DFT-r2SCAN predicts that Ni₂Sc₂Ge₃ (space group No. 63) has a net spin moment of 0.00 μ_B/atom.

DFT-r2SCAN predicts that In₂MgSiN₄ (space group No. 121) has a net spin moment of 0.00 μ_B/atom.

DFT-r2SCAN gives AlPdHo (space group No. 189) (remark: 4f moments left out) a net spin moment of 0.00 μ_B/atom.

r²SCANh predicts that Cu₃Er₃Sb₄ (space group No. 220) (remark: 4f moments left out) has a net spin moment of 0.00 μ_B/atom.

DFT-r2SCAN gives NaWO2(AsO4) (space group Pna21) a net spin moment of 0.00 μ_B/atom.

DFT-r2SCAN predicts that Ni₂CaO₄ (space group No. 63) (remark: the magnetic order is undecided) has a net spin moment of 0.29 μ_B/atom.

r²SCAN+rVV10 gives TiSc₃N₄ (space group No. 166) a net spin moment of 0.00 μ_B/atom.

DFT-r2SCAN gives GaInZn₂O₅ (space group No. 194) a net spin moment of 0.00 μ_B/atom.